ordered AlP₀.₅As₀.₅ (No. 8), (010) slab, film thickness 11.9 Å | PBE0@PBE | theoretical electronic band gap 2.46 eV
Cd₃SeTe₂ (No. 44), (010) slab, film thickness 20.2 Å | HSE06@PBE | theoretical electronic band gap 1.54 eV
zinc blende Si₀.₅Ge₀.₅, (110) slab, hydrogen-terminated film, 7.9 Å thick | WC | theoretical electronic band gap 1.24 eV [observed: Si0.5Ge0.5 (alloy, amorphous): optical gap 1.43 eV (film, hydrogenated a-Si,Ge:H, about 50 at.% Ge, magnetron sputtered, Tauc plot)]
ScZrGa₂Ge₂ (No. 38), (010) slab, film thickness 9.7 Å | DFT-PBEsol | theoretical electronic band gap 0.00 eV
ordered Sn₀.₂₅Si₀.₇₅O₂ (No. 12) | TASK | theoretical electronic band gap 4.99 eV
ordered AlP₀.₂₅As₀.₅Sb₀.₂₅ (No. 160), (11-20) slab, film thickness 10.2 Å | HSEsol | theoretical electronic band gap 0.98 eV
ordered Sn₀.₅Ge₀.₅SSe (No. 6), two-dimensional (2D) nanosheet, 2-layer slab | DFT (r2SCAN) | theoretical electronic band gap 0.45 eV
Cs₃AuGe₄ (No. 59) | DFT-PBEsol | theoretical electronic band gap 0.88 eV